First-principles data

| crystal | space group | method | calculated smallest direct band-gap energy Eg,dir [eV] |
|---|---|---|---|
| Cs2CuAuBr6 | P42/mnm | HSE06 | 0.95 |